{"formula": "MnP-type platinum silicide", "case": "Al(Pt) center, substituted fraction x = 1/16", "xc": "DFT (r2SCAN)", "remark": "doubtful", "N(E) within ~0.4 eV of E_F [states/eV per atom]": 0.243}
{"formula": "Hf-Mn-Pd compound Hf2MnPd9", "sg": "P4/mmm", "xc": "hybrid DFT (HSE06)", "N(E) within ~0.4 eV of E_F [states/eV per atom]": 0.258, "spin polarisation near the Fermi level [%]": -2.60, "largest atomic spin magnetic moment [μ_B]": 4.533}